[r²SCAN] orthorhombic IrTeY4 (space group Pnma, no. 62): root-mean-square Fermi velocity = 1.94 10⁵ m/s, plasma frequency along a = 1.09 eV, plasma frequency along b = 2.40 eV, plasma frequency along c = 0.87 eV
[r²SCAN] A15 Nb3Os: root-mean-square Fermi velocity = 4.74 10⁵ m/s, plasma frequency along a = 4.84 eV, plasma frequency along b = 4.84 eV, plasma frequency along c = 4.84 eV
[r²SCAN] CaNiSn (space group P21/c): root-mean-square Fermi velocity = 4.20 10⁵ m/s
[r²SCAN] cubic N4Ta3Ti (space group Pm-3m, no. 221): root-mean-square Fermi velocity = 9.98 10⁵ m/s, plasma frequency along a = 10.20 eV, plasma frequency along b = 10.20 eV, plasma frequency along c = 10.20 eV